Simulation summary

At the LDA level, P3Si2Sn in P1 (remark: doubtful: it includes the strain energy of another functional's geometry) shows an alloy formation enthalpy from the R3m parent compounds SiP and SnP of 21.18 meV atom⁻¹.